Simulation summary

reaction Ir(EtCp)(chd)* → Ir(cyclo[CH2CHCHCHCHCH])(EtCp)* + H* on Ir(211) precovered with 7.7 CO per nm², 1.82 nm² cell, chd: 1,3-cyclohexadiene; r2SCAN+rVV10//rev-vdW-DF2 (remark: the same calculation in rev-vdW-DF2 missed its lab check on clean surfaces' barriers; an adsorbate's ring lies on the surface, and has nearly left its metal); forward activation barrier from the adsorbed reactant 0.42 eV